compound  space group  functional  result
CsLi2PuBr6  R3  r2SCAN+rVV10  m*_DOS (electrons) 11 m_e; CB effective density of states at room temperature 8.8e+20 per cm³; energy separation to the next conduction band of the same spin 0.06 eV; separation between the spin-up and spin-down conduction band minima 1.68 eV; density-of-states mass md* for holes 22 m_e; Nv at room temperature 2.6e+21 per cm³
boralsilite (Al16Si2B6O37)  -  r2SCAN  m*_DOS (electrons) 0.56 m_e; CB effective density of states at room temperature 1e+19 per cm³; ΔE to next CB 0.63 eV; effective mass of a hole (m*h) 12 m_e; density-of-states mass md* for holes 8.7 m_e; Nv at room temperature 6.4e+20 per cm³